V_O near the Al2O3/In0.5Ga0.5As(001) interface (As-terminated In0.5Ga0.5As), a-Al2O3, 1.8 Å from interface 1 = upper As-terminated In0.5Ga0.5As(001) surface in contact with Al2O3, 4×Al coordination / HSE06 (remark: one site in one model; shallow levels aren't counted) / defect charge q stable over the whole In0.5Ga0.5As bandgap 0.00 e